{"compound": "CdBe3S2Se2", "space_group": "P3m1", "method": "DFT-PBEsol", "cell volume per atom [Å³ per atom]": 18}